First-principles data

Crystal & Space group & System & Method & Remark & Result \\
\hline
α-quartz SiO2 & P3_221 & pair made of a F atom occupying an O lattice site and a H interstitial defect, charge 0, atom: F with 1 Si at 1.59 Å, part of the defect & PBEsol ΔSCF on r²SCAN geometries & such values missed their lab check, which had only other elements & F 1s XPS chemical shift vs. F on the O site (q = +1) -3.79 eV \\
initially bare amorphous InGaZnO4, after replacing 1.7 O per nm² by 2 F each & - & 1.16 nm² cell & r²SCAN+rVV10 & one patch of a glass that a learned potential made & mean atoms-in-molecules (AIM) charge by Bader partitioning for added F with Ga coordination number 1 -0.73 e; mean F-Ga bond distance for added F coordinated to 1 Ga 1.741 angstrom \\
Si–Si bond-breaking reaction between HF2⁻ and SiH(GeH3)(SiH3)-SiH3, a cluster model for SiGe, in water & - & 3 additional explicit H₂O, etchant at 1 mol L⁻¹, alternative pathway (direct, no adduct) rather than the lowest found & r²SCAN-D4/SMD//B3LYP-D4 & this method missed its lab check & Gibbs free energy barrier at 25 °C (largest rise from the reactants or any preceding minimum) 132.4 kJ/mol \\
wurtzite GaN with Sc on 4.17% of the cation sites & - & stress-free, one quasi-random Ga46Sc2N48 cell, single domain & HSE06 & not checked against measurements & e33 0.85 C/m²; e31 -0.43 C/m²; e15 -0.29 C/m²; e31,eff of a substrate-clamped thin film -0.66 C/m² \\
zinc-blende GaAs & F-43m & Mn on Ga's site, charge -1, 5 unpaired electrons, no free-carrier scattering, 1e20 defects/cm³ & HSE06 (partly with r²SCAN force constants) + T-matrix and Boltzmann transport & the same calculation in r2SCAN missed its lab check on dopants that give free carriers; the defect's scattering is probably a little low; leaves out scattering by the defect's spin or reorientation & mode-averaged phonon-defect scattering rate at 0.5 THz with only the interatomic force constants (IFCs) perturbed 0.025 ns⁻¹; mode-averaged phonon-defect scattering rate at 1 THz with only the interatomic force constants (IFCs) perturbed 0.52 ns⁻¹; mode-averaged phonon-defect scattering rate at 1.5 THz with only the interatomic force constants (IFCs) perturbed 5.9 ns⁻¹; mode-averaged phonon-defect scattering rate at 2 THz with only the interatomic force constants (IFCs) perturbed 62 ns⁻¹; mode-averaged phonon-defect scattering rate at 3 THz with only the interatomic force constants (IFCs) perturbed 32 ns⁻¹; mode-averaged phonon-defect scattering rate at 4 THz with only the interatomic force constants (IFCs) perturbed 2.1 ns⁻¹ \\
rock salt ZnO with Mg on 58.3% of the cation sites & - & stress-free, one quasi-random Mg28Zn20O48 cell & LDA & not checked against measurements & a-axis lattice constant 4.183 angstrom \\
ordered Hf0.5Zr0.5O2 & Pc & O monovacancy, 2Hf+2Zr-coordinated O site (mean 2.19 Å), net spin polarization 1 μB in the -1 charge state and 0 μB in the -2 charge state & r²SCAN & one charge would lose its carrier to a band; this method missed its lab check & E(-/2-) - E_VBM 4.48 eV; E_CBM - E(-/2-) -0.01 eV \\
zinc-blende BP & F-43m & Cr atom occupying a B lattice site & r²SCAN with HSE06 band edges & this method missed its lab check on levels & zero-phonon transition energy for hole capture by the q = 0 defect 1.03 eV \\
uncovered Ru(0001) compared with a SiOCH surrogate, methylated amorphous SiO2 carrying 2.8 Si-bound CH3 and 1.4 OH per nm² & - & initial uptake of tricarbonyl(trimethylenemethane)ruthenium after the inhibitor butanal (100 Pa; a layer with a one-molecule gap in each cell wherever it stays), p_precursor = 10 Pa & transition-state theory on r²SCAN+rVV10 (no better than guessing on published processes) & this method missed its lab check on sticking probabilities; first steps on ideal surfaces, not a film's selectivity; one patch of a glass that a learned potential made; the slab may have a lower form; this approach missed its lab check on selectivity; uptake on Ru(0001) is rough; uptake on SiOCH may be too low & log10 of the uptake rate ratio of Ru(0001) to SiOCH at 150 °C 10.7 \\
gaseous InMe2(iBu) & - & name: isobutyldimethylindium & ωB97M-V//ωB97X-D3(BJ) & - & weight of In-centered 5p orbitals in the relaxed anion's excess-electron orbital 56 %; weight of In-centered 5s orbitals in the relaxed anion's excess-electron orbital 17 %; weight of C-centered 2p orbitals in the relaxed anion's excess-electron orbital 10 %; weight of H-centered 1s orbitals in the relaxed anion's excess-electron orbital 6 %; fraction of the excess-electron orbital not spanned by the occupied free-atom shells at the anion equilibrium geometry 7 %; rms radius of the anion orbital holding the extra electron after geometry relaxation 2.4 angstrom \\
clean Cu(111) surface & - & reaction [C4H9S]* + Ru(EtCp)2 → EtCp* + [C4H9S]Ru(EtCp) (Ru(EtCp)2 = bis(ethylcyclopentadienyl)ruthenium) at a full inhibitor layer of butanethiol (bound by BuSH → C4H9S* + ½ H2; 6.1 per nm²), less one molecule per cell,, cell footprint 1.48 nm², gas pressure set to 10 Pa & transition-state theory on optB88-vdW//r²SCAN+rVV10 & not checked against measurements; a higher saddle may lie on the way; an inhibitor lifts off the surface, over an unknown barrier; an unconfirmed saddle; includes a rearrangement of the surface; the top may be a constrained point on the way into the layer; with estimated vibrations & log10 of the rate constant from the adsorbed state in s⁻¹ at 250 °C -11.8 \\
bixbyite In2O3 & Ia-3 & As on O's site, charge +1, As relaxed off the site & r²SCAN & - & on-site force constant of As along the softest direction 9.3 eV/Å²; intermediate principal on-site spring constant k_mid of arsenic 16.1 eV/Å²; on-site spring constant k_max of arsenic in the direction of greatest stiffness 24.0 eV/Å² \\
GaN & P6_3mc & In substituting for Ga at a prismatic stacking fault (PSF) on (11-20), shift vector 1/2[1-101], supercell charge 0 & PBEsol on r²SCAN geometries & not checked against measurements & E_seg at the site nearest the fault plane, negative for binding -0.116 eV \\
the gas-phase dissociative ionization e⁻ + Mo(NtBu)2(OH) → Mo(NtBu)(OH) + NtBu⁺ (rearranged) + 2 e⁻ & - & - & r²SCAN-D4//ωB97X-D3(BJ) & not checked against measurements & reaction threshold energy from thermochemistry at 0 K 10.33 eV \\
reaction NbH3(Cp)* → NbH3* + (Cp)* on Si-terminated NbSi2(10-12) & - & - & optB88-vdW//rev-vdW-DF2 & this method puts whole depositions too far uphill; the surface itself rearranges & reaction energy relative to isolated adsorbed species, without coadsorbate interactions 1.61 eV \\
β-Si3N4 & P6_3/m & O atom occupying a N lattice site, +1 charged defect at the 2c N site on the threefold rotation axis & HSE06 & - & interatomic separation r(O-Si) for the 3 Si atoms closest to O 1.80 angstrom; k_stretch(O–Si) for the 3 nearest Si atoms 5.1 eV/Å² \\